First-principles data

Y2Pd2Al3 in C2/m was studied in r2SCAN, where its electrons per atom (filled shells, Y 4d) equals 2.0, its band centre from the Fermi level (filled shells, Y 4d) equals -2.18 eV, its electrons per atom (filled shells, Pd 4d) equals 9.3, its band centre from the Fermi level (filled shells, Pd 4d) equals -3.88 eV, its electrons per atom (filled shells, Al 3p) equals 2.3 and its band centre from the Fermi level (filled shells, Al 3p) equals -2.87 eV. Na2AgNiF6 in P21/c was studied in r²SCAN+U, where its computed band gap equals 0.42 eV. Within r²SCAN+rVV10, TaS2Br in Cmcm is found to have a mean Bader charge (Ta) of 2.11 e, a mean Bader charge (S) of -0.81 e and a mean Bader charge (Br) of -0.49 e. Ca2CrO4 in Pna21 was studied in r²SCAN+U, where its electron density of states mass equals 27 m_e, its effective density of conduction states at 300 K equals 3.5e+21 per cm³, its distance to the next conduction band of its spin equals 0.00 eV, its hole mass equals 14 m_e, its hole density of states mass equals 13 m_e and its effective density of valence states at 300 K equals 1.2e+21 per cm³. Within r2SCAN, Zr2Ti3Si4 in P21/c is found to have a unscreened plasma energy of free electrons of 2.83 eV, a least unscreened plasma energy over polarisations of 2.43 eV, a lowest plasmon of 18.12 eV, a sunlight absorbed by an opaque piece of 48 %, a daylight through a 10 nm film of 26 % and a width of hyperbolic range of 0.00 eV. Eu3U2O10 in C2/m was studied in r2SCAN, where its formation energy equals -3.44 eV per atom. Nb5W4Fe in P4/mmm was studied in r2SCAN, where its computed band gap with spin-orbit coupling equals 0.00 eV. BiScO4 in Cmmm was studied in r2SCAN, where its shear modulus equals 79.2 GPa, its Young's modulus equals 205 GPa, its Poisson ratio equals 0.29, its density equals 6.83 g/cm³, its hydrostatic bulk modulus equals 162 GPa and its universal anisotropy index equals 1.9. Within r2SCAN, La6Co13Tl in I4/mcm is found to have a field gradient Vzz (Tl) of -5.73 ×10²¹ V/m² and a field gradient's asymmetry (Tl) of 0.00. Ca6Fe2Sn7 in C2/m was studied in r2SCAN, where its states at Fermi level with spin-orbit coupling equals 0.31 per eV per atom. Within r2SCAN, PrP5O14 in P21/c is found to have a distance to the next valence band of 0.00 eV. SnIr2Te6 in C2/m was studied in r²SCAN+rVV10, where its computed band gap equals 0.00 eV. Cs2RbMgF6 in Fm-3m was studied in r2SCAN, where its volume equals 19.9 Å³ per atom. AgNiPdF6 in P42nm was studied in r²SCAN+U, where its log moment slope with log volume equals 0.02 and its hydrostatic bulk modulus equals 106 GPa. YScAu6 in Pmm2 was studied in r2SCAN, where its mean Bader basin volume (Y) equals 13.5 Å³, its mean Bader basin volume (Sc) equals 10.5 Å³ and its mean Bader basin volume (Au) equals 21.2 Å³. Ca3Cr3(AsO4)4 in P21/c was studied in r²SCAN+U, where its formation energy equals -2.14 eV per atom. Fe2CoSn3 in Cmmm was studied in r2SCAN, where its magnetic moment equals 1.11 μB per atom. Within r²SCAN+rVV10, BaAg2SiSe2S2 in C2 is found to have a mean Bader basin volume (Ag) of 21.6 Å³, a mean Bader basin volume (Ba) of 26.4 Å³, a mean Bader basin volume (Si) of 6.8 Å³, a mean Bader basin volume (Se) of 30.9 Å³ and a mean Bader basin volume (S) of 27.6 Å³. TaPd5Zn in P4/mmm was studied in r2SCAN, where its states at Fermi level with spin-orbit coupling equals 0.19 per eV per atom. Within r2SCAN, LiAcTh2N4 in Cmcm is found to have an electron mass (along a) of 0.47 m_e, an electron mass (along b) of 0.67 m_e and an electron mass (along c) of 1.0 m_e. LaCu2AlGe in P4/nmm was studied in r2SCAN, where its nearest neighbours (Cu–Ge) equals 2.45 Å, its nearest neighbours (Cu–Al) equals 2.51 Å and its nearest neighbours (La–Ge) equals 3.18 Å. Within r2SCAN, Na2ReN3 in Cmc21 is found to have a quadrupole coupling size (Re) of 844 MHz and a highest NQR line (Re) of 246 MHz. Within r2SCAN, Sc4AsS2 in Cmcm is found to have a bulk modulus of 98 GPa. Within r²SCAN+rVV10, BaBS3 in P1 is found to have a shear modulus of 13.0 GPa, a Young's modulus of 34.1 GPa, a Poisson ratio of 0.31, a density of 3.24 g/cm³, a hydrostatic bulk modulus of 29.4 GPa and a universal anisotropy index of 2.0.